According to PET-OMAD-S (machine-learned potential), ScAlB2N4 in R3m, No. 160 has an average volume per atom of 9 A^3/atom.